First-principles data

Calculations on conduction-band electrons in cubic zirconium tungstate in P213 with r2SCAN + spin-orbit coupling yield a thermopower at 900 K for a doping level of 1e+18 cm⁻³ of -778 μV/K, a thermopower at 900 K for a doping level of 1e+19 cm⁻³ of -579 μV/K, a thermopower at 900 K for a doping level of 1e+20 cm⁻³ of -380 μV/K and a thermopower at 900 K for a doping level of 1e+21 cm⁻³ of -176 μV/K.

With HSE06 + spin-orbit coupling, we obtain for p-type transport in AlCsH8N4 in P4/n (remark: The holes are so heavy that they may hop rather than move in bands, which the calculation assumes) a thermopower at 900 K for a doping level of 1e+18 cm⁻³ of 820 μV/K, a thermopower at 900 K for a doping level of 1e+19 cm⁻³ of 622 μV/K, a thermopower at 900 K for a doping level of 1e+20 cm⁻³ of 423 μV/K and a thermopower at 900 K for a doping level of 1e+21 cm⁻³ of 220 μV/K.

Calculations on p-type transport in barium orthothiosilicate in P21/m with HSE06 + spin-orbit coupling yield a thermopower at 900 K for a doping level of 1e+18 cm⁻³ of 742 μV/K, a thermopower at 900 K for a doping level of 1e+19 cm⁻³ of 543 μV/K, a thermopower at 900 K for a doping level of 1e+20 cm⁻³ of 346 μV/K and a thermopower at 900 K for a doping level of 1e+21 cm⁻³ of 159 μV/K.

Calculations on conduction-band electrons in AgCu2S4Ta in P-42m with r2SCAN + spin-orbit coupling yield a thermopower at 900 K for a doping level of 1e+18 cm⁻³ of -734 μV/K, a thermopower at 900 K for a doping level of 1e+19 cm⁻³ of -536 μV/K, a thermopower at 900 K for a doping level of 1e+20 cm⁻³ of -340 μV/K and a thermopower at 900 K for a doping level of 1e+21 cm⁻³ of -157 μV/K.

With r2SCAN + spin-orbit coupling, we obtain for p-type transport in Bi6O18TeTi3 in P1 (remark: The holes are so heavy that they may hop rather than move in bands, which the calculation assumes) a thermopower at 900 K for a doping level of 1e+18 cm⁻³ of 818 μV/K, a thermopower at 900 K for a doping level of 1e+19 cm⁻³ of 619 μV/K, a thermopower at 900 K for a doping level of 1e+20 cm⁻³ of 421 μV/K and a thermopower at 900 K for a doping level of 1e+21 cm⁻³ of 221 μV/K.

Calculations on electrons in InAsS4 in I-4 with HSE06 + spin-orbit coupling yield a thermopower at 900 K for a doping level of 1e+18 cm⁻³ of -624 μV/K, a thermopower at 900 K for a doping level of 1e+19 cm⁻³ of -426 μV/K, a thermopower at 900 K for a doping level of 1e+20 cm⁻³ of -238 μV/K and a thermopower at 900 K for a doping level of 1e+21 cm⁻³ of -107 μV/K.

With r2SCAN + spin-orbit coupling, we obtain for conduction-band electrons in α-PbO2-type zinc(II) fluoride a thermopower at 900 K for a doping level of 1e+18 cm⁻³ of -532 μV/K, a thermopower at 900 K for a doping level of 1e+19 cm⁻³ of -336 μV/K and a thermopower at 900 K for a doping level of 1e+20 cm⁻³ of -154 μV/K.

Calculations on conduction-band electrons in HfMg2O4 in C2/m with r2SCAN + spin-orbit coupling yield a thermopower at 900 K for a doping level of 1e+18 cm⁻³ of -576 μV/K, a thermopower at 900 K for a doping level of 1e+19 cm⁻³ of -379 μV/K, a thermopower at 900 K for a doping level of 1e+20 cm⁻³ of -194 μV/K and a thermopower at 900 K for a doping level of 1e+21 cm⁻³ of -73 μV/K.